According to hybrid DFT (HSE06), BaSr2Ca3O6 in C2 has a computed band gap Eg of 4.06 eV.
At the DFT-PBEsol level, CaAuBi in P63/mmc shows a compression modulus of 51 GPa.
According to DFT-PBEsol, double perovskite Sr2TiMoO6 in Fm-3m has a V/N of 12.1 Å³ per atom.
At the DFT (LDA) level, cubic zirconia (remark: doubtful: it includes the strain energy of another functional's geometry) shows a heat of formation of -4.00 eV/atom. As measured, ZrO2 (baddeleyite, P21/c) has a formation enthalpy of -258.2 kcal/mol.
According to AM05, ThRhAs in F-43m has an energy at which optical absorption first reaches 10 per micrometre of 1.238 eV, a reflectance at 589 nm of 34.51 %, a real part of the complex refractive index at 589 nm of 3.070, a k at 589 nm of 1.478, a real part of the complex refractive index at 193 nm of 1.702 and a k at 193 nm of 2.827.
According to PBEsol+DMFT, PdFeCo6 in Cmmm has a maximum long-time d-shell magnetic moment in the paramagnetic phase of 2.162 μB and an instantaneous d-shell moment (maximum over sites) of 2.567 μB.
At the BEEF-vdW level, ordered PbGe0.5Si0.5 in R3m shows an electronic density of states near the Fermi level (within about 0.2 eV) of 0.226 states/eV per atom.
According to PET-OMAD-S (machine-learned potential), Y3Rh2ZnIn3 in P-62m has a compression modulus of 90 GPa.